compound; system; functional; remark; log10 of the uptake rate on Ru(0001) over that on AlN (150 °C); log10 of the uptake rate on Ru(0001) over that on AlN (250 °C); log10 of the uptake rate on Ru(0001) over that on AlN (350 °C)
adsorbate-free Ru(0001) compared to AlN(0001) with its top-layer Al atoms fully covered by NH₂ and NH₃ in a 3:1 ratio; "initial uptake of tricarbonyl(trimethylenemethane)ruthenium after the inhibitor aniline (100 Pa; a layer with a one-molecule gap in each cell wherever it stays), precursor pressure at the surface 10 Pa"; transition-state theory on optB88-vdW//r2SCAN+rVV10 (no better than guessing on published processes); "r2SCAN+rVV10 missed its lab check on sticking probabilities; first steps on ideal surfaces, not a film's selectivity; this approach missed its lab check on selectivity; uptake on AlN may be too low; uptake on Ru(0001) may be too high"; 16.9; 14.4; 12.6